Computed values

When an O atom (bonded to H and C; donating an H bond to O) of intact adsorbed EtCOOH on OH-terminated amorphous HfO₂ (6.7 OH nm⁻²) (adsorbed at a surface density of 0.84 × 10¹⁴ per cm²) is calculated with HSE06 ΔSCF on r2SCAN+rVV10 geometries (remark: not checked against measurements; one small patch, and a learned potential made the glass), the core-level O 1s binding-energy shift (relative to O bonded to H and C in gaseous EtCOOH) is -1.72 eV. We ran HSE06 ΔSCF on r2SCAN geometries on an O atom (of a hydroxyl; neighbours Zn at 2.07 Å (which has 4 O), In at 2.17 Å (6 O), In at 2.29 Å (6 O); H at 0.991 Å; 0.99 Å from the defect) at interstitial H (charge -1; as a hydroxyl; nearest metals In at 2.5 Å, In at 2.5 Å, In at 2.8 Å, Zn at 2.8 Å and In at 3.0 Å) in amorphous InGaZnO₄ quenched at 270 K/ps (remark: a learned potential made the glass; metals trap two of the electrons, and in HSE06 such forms are almost never as stable as charge +1; without the cell's charged background, about 0.2 eV higher per unit of positive charge) and found that its EB(O 1s) − ⟨EB(O 1s, defect-free film)⟩ is 1.22 eV.